Relaxed structures from a DFT study of Se on N's site at the threading edge (a-type) dislocation in AlN (P63mc)

They can include metastable forms and reference structures, such as a clean host or a free molecule. Learned potentials proposed many of the starting structures, and made any amorphous part.

The defect in the dipole's cell (Al340N339Se, charge -2, net moment 1 μB), relaxed in r2SCAN:
680
Lattice="26.4386 0 -0.0002 1.6211 26.9622 -0.0001 0 0 9.9566" pbc="T T T"
N 20.757 18.866 1.686
N 8.971 9.048 1.825
N 22.176 16.232 1.831
N 19.244 16.363 1.843
N 25.06 16.445 1.847
N 23.505 19.061 1.801
Se 20.584 21.606 1.833
N 24.337 21.911 1.847
N 18.94 0.167 1.903
N 22.236 0.175 1.897
N 15.61 0.334 1.899
N 25.544 0.3 1.896
N 2.418 0.466 1.895
N 12.288 0.543 1.9
N 5.722 0.622 1.898
N 9 0.668 1.901
N 20.585 2.809 1.897
N 23.83 2.847 1.896
N 17.34 2.873 1.9
N 0.671 2.967 1.897
N 14.041 3.044 1.901
N 3.985 3.135 1.899
N 7.34 3.323 1.903
N 10.688 3.277 1.903
N 19.018 5.497 1.894
N 22.195 5.477 1.893
N 25.387 5.538 1.894
N 15.817 5.602 1.9
N 2.18 5.674 1.9
N 12.54 5.814 1.908
N 5.479 5.892 1.909
N 8.974 6.242 1.935
N 20.657 8.175 1.882
N 23.72 8.191 1.883
N 17.611 8.251 1.884
N 26.773 8.296 1.884
N 14.617 8.419 1.883
N 3.329 8.487 1.881
N 11.736 8.698 1.862
N 6.194 8.775 1.858
N 19.197 10.926 1.871
N 22.181 10.882 1.87
N 25.165 10.956 1.873
N 1.671 11.142 1.877
N 16.249 11.085 1.876
N 13.349 11.327 1.874
N 4.574 11.388 1.873
N 7.475 11.616 1.861
N 10.466 11.593 1.862
N 20.696 13.591 1.851
N 23.653 13.61 1.856
N 17.763 13.743 1.864
N 26.573 13.802 1.868
N 3.043 14.037 1.875
N 14.864 13.985 1.873
N 5.973 14.234 1.873
N 11.951 14.208 1.873
N 8.966 14.293 1.872
N 16.366 16.645 1.863
N 1.52 16.699 1.87
N 4.464 16.881 1.876
N 13.444 16.859 1.874
N 7.456 16.973 1.878
N 10.464 16.967 1.877
N 17.935 19.281 1.85
N 26.359 19.352 1.86
N 2.888 19.524 1.875
N 15.009 19.509 1.872
N 5.913 19.633 1.881
N 12.005 19.631 1.88
N 8.962 19.671 1.882
N 16.866 22.082 1.879
N 27.526 22.101 1.878
N 4.249 22.24 1.885
N 7.401 22.322 1.888
N 10.545 22.329 1.888
N 13.688 22.254 1.884
N 22.245 24.46 1.916
N 18.815 24.578 1.913
N 25.625 24.595 1.893
N 2.494 24.77 1.891
N 15.47 24.795 1.894
N 5.755 24.912 1.893
N 12.208 24.945 1.894
N 8.985 24.981 1.894
Al 20.68 15.375 2.448
Al 22.11 18.01 2.418
Al 19.325 18.166 2.439
Al 24.991 18.231 2.448
Al 18.952 1.973 2.478
Al 22.214 1.972 2.476
Al 15.66 2.129 2.478
Al 25.493 2.086 2.477
Al 2.359 2.25 2.478
Al 12.333 2.342 2.479
Al 5.689 2.421 2.478
Al 9.007 2.478 2.478
Al 20.601 4.606 2.478
Al 23.802 4.64 2.479
Al 17.397 4.67 2.48
Al 0.592 4.754 2.48
Al 14.145 4.834 2.484
Al 3.869 4.918 2.483
Al 7.244 5.116 2.498
Al 10.812 5.057 2.511
Al 19.109 7.296 2.481
Al 22.191 7.275 2.479
Al 25.278 7.333 2.481
Al 16.052 7.398 2.484
Al 1.904 7.462 2.485
Al 13.053 7.583 2.489
Al 4.894 7.65 2.488
Al 7.698 7.947 2.498
Al 10.207 7.893 2.493
Al 20.676 9.972 2.475
Al 23.691 9.986 2.476
Al 17.679 10.05 2.478
Al 26.689 10.093 2.479
Al 14.724 10.22 2.48
Al 3.203 10.283 2.48
Al 6.099 10.543 2.479
Al 11.822 10.481 2.478
Al 8.965 10.746 2.478
Al 19.196 12.719 2.467
Al 22.176 12.672 2.465
Al 25.155 12.748 2.471
Al 1.651 12.941 2.475
Al 16.255 12.884 2.474
Al 13.348 13.121 2.477
Al 4.562 13.174 2.478
Al 10.442 13.346 2.481
Al 7.482 13.366 2.482
Al 23.654 15.39 2.459
Al 17.752 15.537 2.467
Al 26.566 15.598 2.466
Al 3.037 15.832 2.475
Al 14.856 15.784 2.472
Al 5.98 16.008 2.48
Al 11.933 15.986 2.48
Al 8.96 16.063 2.481
Al 16.425 18.436 2.466
Al 1.446 18.496 2.47
Al 13.483 18.647 2.476
Al 4.423 18.666 2.476
Al 10.477 18.748 2.479
Al 7.446 18.754 2.479
Al 23.016 20.717 2.501
Al 18.269 20.977 2.532
Al 26.004 21.118 2.459
Al 2.704 21.302 2.467
Al 15.219 21.288 2.462
Al 5.843 21.416 2.473
Al 12.099 21.415 2.472
Al 8.974 21.455 2.475
Al 24 23.664 2.463
Al 17.079 23.859 2.468
Al 27.326 23.87 2.465
Al 4.154 24.021 2.47
Al 13.805 24.036 2.471
Al 7.383 24.109 2.473
Al 10.588 24.116 2.473
Al 22.226 26.27 2.473
Al 18.856 26.387 2.468
Al 25.539 26.377 2.472
Al 2.417 26.549 2.473
Al 15.532 26.586 2.473
Al 5.719 26.701 2.474
Al 12.243 26.74 2.474
Al 8.989 26.777 2.475
Al 20.502 23.796 2.573
N 7.669 7.849 4.347
N 10.241 7.811 4.348
N 8.962 10.715 4.334
N 20.671 15.342 4.325
N 23.66 15.37 4.335
N 22.112 18.001 4.286
N 19.286 18.156 4.315
N 25.04 18.177 4.32
N 23.161 20.704 4.296
N 18.95 1.995 4.39
N 22.211 1.988 4.388
N 25.495 2.115 4.385
N 15.655 2.161 4.389
N 2.361 2.281 4.387
N 5.692 2.449 4.392
N 12.322 2.377 4.393
N 9.004 2.503 4.393
N 20.602 4.618 4.383
N 17.399 4.685 4.385
N 23.801 4.653 4.382
N 0.589 4.772 4.383
N 3.863 4.939 4.389
N 14.144 4.856 4.39
N 7.249 5.142 4.396
N 10.78 5.1 4.397
N 19.113 7.291 4.373
N 22.192 7.272 4.373
N 25.274 7.33 4.373
N 16.064 7.388 4.373
N 1.889 7.453 4.372
N 4.861 7.623 4.366
N 13.081 7.559 4.368
N 17.672 10.031 4.366
N 20.674 9.956 4.363
N 23.694 9.972 4.364
N 26.695 10.075 4.367
N 14.716 10.198 4.368
N 3.209 10.26 4.367
N 6.103 10.511 4.357
N 11.815 10.451 4.36
N 22.177 12.649 4.35
N 19.184 12.694 4.353
N 25.167 12.726 4.356
N 1.671 12.912 4.363
N 16.238 12.861 4.363
N 4.579 13.149 4.364
N 13.33 13.095 4.364
N 7.489 13.343 4.356
N 10.43 13.322 4.356
N 17.737 15.518 4.351
N 26.594 15.561 4.352
N 3.057 15.807 4.364
N 14.838 15.761 4.362
N 5.991 15.991 4.364
N 8.958 16.048 4.364
N 11.919 15.966 4.364
N 16.407 18.43 4.352
N 1.469 18.474 4.36
N 13.468 18.633 4.367
N 4.436 18.655 4.368
N 7.449 18.747 4.37
N 10.471 18.74 4.37
N 18.226 21.097 4.398
N 26.07 21.129 4.367
N 2.726 21.309 4.374
N 15.178 21.299 4.365
N 5.85 21.422 4.377
N 12.083 21.419 4.375
N 8.972 21.46 4.377
N 24 23.698 4.385
N 17.045 23.911 4.379
N 27.333 23.903 4.381
N 4.16 24.045 4.382
N 7.384 24.127 4.382
N 10.584 24.133 4.382
N 13.792 24.06 4.383
N 22.201 26.267 4.395
N 18.851 26.416 4.381
N 25.54 26.413 4.386
N 2.422 26.585 4.384
N 15.519 26.63 4.387
N 5.723 26.73 4.386
N 8.989 26.801 4.387
N 12.236 26.767 4.387
N 20.436 23.662 4.486
Al 12.552 5.822 4.946
Al 5.461 5.9 4.941
Al 8.971 6.298 4.866
Al 8.968 8.991 4.947
Al 22.146 16.287 4.924
Al 19.274 16.416 4.936
Al 25.057 16.428 4.948
Al 23.489 19.031 4.898
Al 17.987 19.286 4.941
Al 26.336 19.332 4.948
Al 24.346 21.872 4.933
Al 18.931 0.173 4.961
Al 22.22 0.173 4.963
Al 25.537 0.32 4.963
Al 15.612 0.355 4.964
Al 2.415 0.49 4.965
Al 5.721 0.642 4.964
Al 12.287 0.567 4.963
Al 9 0.685 4.963
Al 20.584 2.82 4.964
Al 17.341 2.889 4.964
Al 23.825 2.859 4.964
Al 0.666 2.989 4.964
Al 14.043 3.067 4.963
Al 3.98 3.159 4.962
Al 7.338 3.344 4.957
Al 10.688 3.305 4.957
Al 19.023 5.506 4.963
Al 22.194 5.487 4.963
Al 25.38 5.549 4.962
Al 15.828 5.612 4.961
Al 2.165 5.685 4.959
Al 17.617 8.25 4.966
Al 20.658 8.178 4.964
Al 23.717 8.193 4.964
Al 26.765 8.294 4.966
Al 14.626 8.408 4.968
Al 3.32 8.474 4.968
Al 6.197 8.738 4.96
Al 11.735 8.668 4.961
Al 19.194 10.926 4.962
Al 22.179 10.884 4.961
Al 25.165 10.954 4.964
Al 1.676 11.128 4.966
Al 16.246 11.078 4.966
Al 13.341 11.309 4.966
Al 4.582 11.367 4.966
Al 7.483 11.59 4.966
Al 10.455 11.566 4.965
Al 20.692 13.602 4.953
Al 23.647 13.619 4.955
Al 17.765 13.75 4.959
Al 26.579 13.787 4.96
Al 3.052 14.02 4.964
Al 14.858 13.973 4.963
Al 5.983 14.217 4.968
Al 11.941 14.19 4.967
Al 8.966 14.278 4.967
Al 16.378 16.642 4.956
Al 1.518 16.682 4.958
Al 13.445 16.844 4.966
Al 4.467 16.867 4.967
Al 7.459 16.963 4.969
Al 10.464 16.956 4.969
Al 20.782 19.186 4.976
Al 2.879 19.514 4.965
Al 15.026 19.5 4.963
Al 5.911 19.628 4.969
Al 12.011 19.623 4.969
Al 8.964 19.667 4.97
Al 16.802 22.112 4.962
Al 27.53 22.107 4.961
Al 4.247 22.248 4.966
Al 7.401 22.329 4.967
Al 10.545 22.333 4.967
Al 13.681 22.257 4.965
Al 22.217 24.402 4.97
Al 18.781 24.592 4.969
Al 25.608 24.606 4.96
Al 2.485 24.792 4.964
Al 15.463 24.824 4.965
Al 5.752 24.929 4.965
Al 8.986 24.995 4.965
Al 12.209 24.959 4.965
Al 20.083 21.64 5.11
N 11.736 8.7 6.841
N 6.194 8.775 6.836
N 8.971 9.048 6.803
N 19.197 10.929 6.849
N 22.181 10.883 6.848
N 7.475 11.616 6.839
N 10.467 11.593 6.84
N 20.696 13.597 6.831
N 23.653 13.608 6.833
N 17.771 13.758 6.843
N 26.576 13.795 6.846
N 22.175 16.229 6.787
N 19.267 16.402 6.811
N 25.071 16.427 6.829
N 1.523 16.696 6.849
N 16.373 16.656 6.844
N 20.828 19.029 6.826
N 23.556 18.994 6.761
N 17.942 19.303 6.809
N 26.373 19.345 6.838
N 24.329 21.883 6.84
N 16.781 22.116 6.849
N 18.932 0.16 6.881
N 22.221 0.154 6.879
N 25.54 0.294 6.875
N 15.6 0.351 6.88
N 2.417 0.465 6.874
N 5.721 0.622 6.877
N 12.283 0.55 6.879
N 8.998 0.67 6.879
N 20.584 2.806 6.875
N 23.825 2.84 6.875
N 17.34 2.874 6.878
N 0.669 2.965 6.875
N 3.984 3.135 6.877
N 14.038 3.05 6.88
N 7.339 3.323 6.881
N 10.686 3.28 6.882
N 19.018 5.498 6.873
N 22.195 5.476 6.871
N 25.386 5.536 6.873
N 15.817 5.604 6.879
N 2.179 5.673 6.878
N 12.539 5.816 6.887
N 5.479 5.892 6.887
N 8.975 6.242 6.913
N 20.657 8.176 6.861
N 23.72 8.19 6.861
N 17.612 8.253 6.862
N 26.772 8.294 6.862
N 14.618 8.421 6.861
N 3.33 8.486 6.86
N 25.165 10.955 6.851
N 1.672 11.139 6.855
N 16.251 11.09 6.854
N 13.35 11.328 6.853
N 4.574 11.387 6.852
N 3.044 14.036 6.853
N 14.867 13.989 6.851
N 5.974 14.234 6.851
N 11.952 14.208 6.851
N 8.967 14.292 6.85
N 4.466 16.881 6.854
N 13.446 16.859 6.853
N 7.458 16.973 6.856
N 10.465 16.966 6.856
N 2.895 19.524 6.853
N 15.009 19.514 6.852
N 5.915 19.633 6.859
N 12.004 19.631 6.858
N 8.963 19.671 6.86
N 27.529 22.1 6.86
N 4.25 22.241 6.864
N 7.4 22.323 6.866
N 10.54 22.33 6.866
N 13.67 22.256 6.865
N 22.219 24.396 6.879
N 18.734 24.641 6.862
N 25.616 24.581 6.873
N 2.492 24.769 6.87
N 15.451 24.812 6.875
N 5.754 24.912 6.871
N 12.202 24.948 6.873
N 8.983 24.982 6.873
N 19.911 21.947 7.093
Al 19.197 12.723 7.445
Al 22.175 12.673 7.442
Al 25.155 12.745 7.449
Al 20.683 15.384 7.423
Al 23.652 15.387 7.432
Al 17.771 15.561 7.438
Al 26.575 15.587 7.447
Al 22.142 17.985 7.386
Al 19.346 18.217 7.394
Al 25.027 18.203 7.437
Al 1.458 18.493 7.447
Al 16.441 18.454 7.443
Al 23.066 20.613 7.438
Al 18.264 21.06 7.379
Al 26.016 21.108 7.435
Al 2.707 21.301 7.447
Al 23.982 23.643 7.442
Al 20.381 23.71 7.371
Al 17.057 23.874 7.447
Al 27.324 23.868 7.445
Al 4.154 24.021 7.449
Al 13.798 24.039 7.449
Al 18.953 1.969 7.454
Al 22.207 1.958 7.454
Al 15.656 2.138 7.458
Al 25.49 2.082 7.455
Al 2.358 2.249 7.456
Al 12.331 2.347 7.458
Al 5.689 2.421 7.456
Al 9.006 2.479 7.457
Al 20.601 4.604 7.456
Al 23.8 4.636 7.457
Al 17.398 4.671 7.458
Al 0.591 4.752 7.459
Al 14.144 4.837 7.463
Al 3.868 4.917 7.461
Al 7.243 5.116 7.476
Al 10.81 5.059 7.49
Al 19.109 7.296 7.459
Al 22.191 7.274 7.457
Al 25.278 7.332 7.459
Al 16.053 7.399 7.463
Al 1.904 7.461 7.463
Al 4.894 7.65 7.466
Al 13.053 7.585 7.467
Al 7.698 7.947 7.477
Al 10.208 7.894 7.471
Al 20.676 9.973 7.453
Al 23.69 9.986 7.454
Al 17.679 10.052 7.456
Al 26.689 10.092 7.458
Al 14.726 10.223 7.458
Al 3.203 10.282 7.459
Al 6.1 10.543 7.457
Al 11.823 10.482 7.456
Al 8.965 10.746 7.456
Al 1.653 12.937 7.454
Al 16.261 12.893 7.451
Al 13.351 13.123 7.455
Al 4.564 13.173 7.457
Al 10.443 13.346 7.46
Al 7.483 13.365 7.46
Al 3.041 15.83 7.453
Al 14.864 15.789 7.45
Al 5.981 16.008 7.459
Al 11.935 15.986 7.458
Al 8.961 16.063 7.46
Al 13.485 18.647 7.453
Al 4.428 18.666 7.455
Al 10.478 18.747 7.457
Al 7.447 18.753 7.457
Al 15.199 21.293 7.451
Al 5.844 21.416 7.452
Al 12.091 21.414 7.453
Al 8.972 21.455 7.454
Al 7.382 24.109 7.452
Al 10.585 24.117 7.452
Al 22.2 26.227 7.451
Al 18.842 26.4 7.459
Al 25.532 26.366 7.45
Al 2.416 26.548 7.452
Al 15.527 26.596 7.453
Al 5.718 26.701 7.452
Al 12.241 26.742 7.453
Al 8.988 26.777 7.453
Al 20.116 21.71 9.145
N 22.164 17.942 9.241
N 23.037 20.723 9.243
N 1.89 7.452 9.35
N 4.861 7.623 9.344
N 13.081 7.558 9.346
N 7.668 7.849 9.326
N 10.241 7.811 9.326
N 17.671 10.03 9.344
N 20.674 9.955 9.341
N 23.695 9.97 9.342
N 26.696 10.074 9.345
N 14.715 10.197 9.346
N 3.209 10.26 9.346
N 6.103 10.511 9.335
N 11.815 10.451 9.338
N 8.962 10.715 9.312
N 22.178 12.645 9.328
N 19.182 12.691 9.331
N 25.17 12.722 9.334
N 1.67 12.913 9.342
N 16.236 12.858 9.339
N 4.579 13.149 9.342
N 13.329 13.095 9.343
N 7.488 13.343 9.334
N 10.43 13.322 9.334
N 20.672 15.338 9.306
N 23.665 15.357 9.312
N 17.734 15.511 9.323
N 26.591 15.566 9.332
N 3.056 15.808 9.342
N 14.837 15.76 9.339
N 5.99 15.991 9.343
N 8.958 16.048 9.342
N 11.919 15.966 9.342
N 19.242 18.118 9.258
N 25.023 18.195 9.312
N 16.41 18.432 9.333
N 1.463 18.475 9.338
N 13.47 18.633 9.345
N 4.433 18.655 9.347
N 7.448 18.747 9.349
N 10.472 18.74 9.348
N 18.275 21.051 9.282
N 26.029 21.123 9.343
N 20.453 23.68 9.289
N 18.95 1.995 9.367
N 22.21 1.987 9.364
N 25.494 2.113 9.363
N 15.656 2.157 9.37
N 2.361 2.28 9.365
N 5.692 2.448 9.37
N 12.324 2.374 9.373
N 9.005 2.502 9.372
N 20.602 4.618 9.361
N 17.399 4.685 9.364
N 23.801 4.652 9.36
N 0.589 4.771 9.361
N 3.863 4.939 9.367
N 14.145 4.854 9.369
N 7.249 5.141 9.375
N 10.781 5.098 9.376
N 19.113 7.29 9.351
N 22.192 7.271 9.351
N 25.275 7.33 9.351
N 16.064 7.387 9.351
N 2.713 21.307 9.353
N 15.208 21.297 9.36
N 5.846 21.422 9.356
N 12.092 21.419 9.356
N 8.973 21.46 9.356
N 23.981 23.697 9.361
N 17.073 23.893 9.37
N 27.326 23.899 9.359
N 4.157 24.043 9.36
N 7.384 24.126 9.361
N 10.586 24.132 9.361
N 13.799 24.057 9.362
N 22.198 26.264 9.37
N 18.857 26.403 9.379
N 25.537 26.408 9.363
N 2.421 26.582 9.362
N 15.525 26.621 9.369
N 5.723 26.728 9.365
N 8.99 26.8 9.365
N 12.238 26.765 9.366
Al 8.971 6.298 9.845
Al 18.936 0.175 9.938
Al 22.218 0.171 9.936
Al 15.617 0.347 9.942
Al 25.536 0.318 9.941
Al 2.414 0.489 9.943
Al 5.721 0.641 9.942
Al 12.291 0.562 9.942
Al 9.002 0.683 9.941
Al 20.584 2.82 9.942
Al 17.341 2.888 9.942
Al 23.825 2.859 9.94
Al 0.665 2.988 9.942
Al 14.044 3.064 9.941
Al 3.98 3.158 9.94
Al 7.339 3.343 9.935
Al 10.689 3.303 9.935
Al 19.023 5.506 9.941
Al 22.195 5.486 9.941
Al 25.38 5.549 9.94
Al 15.828 5.612 9.939
Al 2.165 5.685 9.937
Al 12.552 5.821 9.924
Al 5.461 5.9 9.92
Al 17.617 8.249 9.944
Al 20.658 8.177 9.943
Al 23.718 8.193 9.943
Al 26.766 8.293 9.944
Al 14.626 8.408 9.946
Al 3.319 8.474 9.946
Al 6.197 8.738 9.938
Al 11.735 8.668 9.939
Al 8.968 8.99 9.926
Al 19.193 10.924 9.941
Al 22.18 10.882 9.94
Al 25.166 10.952 9.942
Al 1.676 11.128 9.944
Al 16.245 11.076 9.943
Al 13.341 11.309 9.944
Al 4.582 11.368 9.945
Al 7.483 11.59 9.944
Al 10.455 11.566 9.944
Al 20.691 13.595 9.93
Al 23.65 13.611 9.935
Al 17.762 13.744 9.935
Al 26.578 13.789 9.939
Al 3.052 14.02 9.943
Al 14.858 13.972 9.94
Al 5.983 14.217 9.946
Al 11.941 14.19 9.945
Al 8.965 14.279 9.945
Al 22.156 16.255 9.925
Al 19.263 16.392 9.925
Al 25.05 16.434 9.926
Al 16.378 16.639 9.93
Al 1.517 16.682 9.938
Al 13.445 16.844 9.943
Al 4.467 16.867 9.946
Al 7.458 16.963 9.948
Al 10.464 16.956 9.947
Al 20.769 18.984 9.854
Al 23.46 19.048 9.895
Al 17.989 19.284 9.917
Al 26.331 19.333 9.932
Al 2.875 19.513 9.945
Al 15.028 19.496 9.942
Al 5.909 19.628 9.948
Al 12.013 19.623 9.947
Al 8.964 19.667 9.948
Al 24.293 21.873 9.902
Al 16.874 22.082 9.929
Al 27.508 22.102 9.938
Al 4.241 22.246 9.944
Al 7.4 22.328 9.946
Al 10.55 22.332 9.946
Al 13.698 22.254 9.943
Al 22.187 24.398 9.926
Al 18.834 24.557 9.935
Al 25.599 24.602 9.937
Al 2.481 24.788 9.942
Al 15.479 24.81 9.941
Al 5.751 24.928 9.943
Al 8.987 24.994 9.944
Al 12.214 24.956 9.943
